{"compound": "thermal ALD of Rh on Rh(111) from Rh(hfac)(CO)2, then AlH3(N(CH3)3)", "system": "doses: 10 Pa for 2 s then 100 Pa for 10 s, with 5 s purges, hfac: hexafluoroacetylacetonate", "method": "a mean-field microkinetic model on r2SCAN+rVV10//rev-vdW-DF2 (worse than guessing on published processes)", "remark": "this model missed its lab check; the model has no sink for the precursor's carbon, so any that stays limits growth; the slab's lower magnetic state isn't used; the cycles deposit an excess of the co-reactant's metal, off the film's composition, with solid RhAl favoured; the co-reactant alone keeps depositing its own metal", "net growth per cycle of rhodium at a deposition temperature of 200 °C [atoms/nm²]": 2.5, "net growth per cycle of rhodium at a deposition temperature of 300 °C [atoms/nm²]": 5.6, "net growth per cycle of rhodium at a deposition temperature of 400 °C [atoms/nm²]": 4.8}